First-principles data

DFT (r2SCAN) run on Sr₄V₃O₁₀ [I4/mmm] (remark: the magnetic order is undecided) finished: largest local moment = 0.86 μB, Fermi-level spin polarization magnitude = 98 %
hybrid DFT (HSE06) run on FeAlTeO₆ [P3̄1c] finished: largest local moment = 4.15 μB, volume magnetization μ0M = 0.00 T, min(E_non-FM) − EFM = -16 meV per magnetic atom